Simulation summary

hafnium cobalt silicide HfCo₃Si₄ (Pm, no. 6)
functional: MACE-MPA-0 (machine-learned potential)
bulk modulus: 173 GPa

intermetallic W₄Ag (I4/m, no. 87)
functional: PET-OMAD-S (machine-learned potential)
bulk modulus: 255 GPa

copper (Fm3̄m, no. 225)
functional: revPBE
bulk modulus: 127 GPa
expt.: bulk modulus 137.8 GPa

intermetallic Hf₃V₂Al₃ (P6₃/mcm, no. 193)
functional: MACE-MPA-0 (machine-learned potential)
bulk modulus: 127 GPa

t-hafnium oxide
functional: WC
bulk modulus: 207 GPa
expt.: HfO2 (PbCl2 type, Pnma): bulk modulus 340 GPa

hafnium scandium boride HfScB₂ (Pmc2₁, no. 26)
functional: PET-MAD-S 1.6 (machine-learned potential)
bulk modulus: 109 GPa

tin copper oxide SnCuO₂ (P4mm, no. 99)
functional: DFT-LDA
remark: doubtful: it relaxed to a cell whose proportions differ from the given one's by over 8%
bulk modulus: 60 GPa

In₃P₂Sb (P3m1, no. 156)
functional: PET-OMAD-S (machine-learned potential)
bulk modulus: 54 GPa

cobalt platinum nickel germanide CoPt₂NiGe₄ (Pm, no. 6)
functional: PET-OMat-S (machine-learned potential)
bulk modulus: 138 GPa

InNaO (P4/mmm)
functional: MACE-MPA-0 (machine-learned potential)
bulk modulus: 61 GPa

wurtzite gallium nitride (P6₃mc, no. 186)
functional: PET-OMat-S+D3(BJ) (machine-learned potential)
bulk modulus: 174 GPa
expt.: bulk modulus 188 GPa (hexagonal)

PbMg3Se2Te2 (Cm)
functional: MACE-MPA-0 (machine-learned potential)
bulk modulus: 30 GPa

zinc-blende SiGe (F4̄3m, no. 216)
functional: WC
bulk modulus: 82 GPa

indium gallium aluminum arsenide InGaAlAs₃ (P3m1, no. 156)
functional: PET-MAD-S 1.6 (machine-learned potential)
bulk modulus: 62 GPa

AsAlO₃ (R3m, no. 160)
functional: PBEsol+D3(BJ)
bulk modulus: 119 GPa

Sn₃GePb₃ (Cm, no. 8)
functional: PET-OMAD-S (machine-learned potential)
bulk modulus: 36 GPa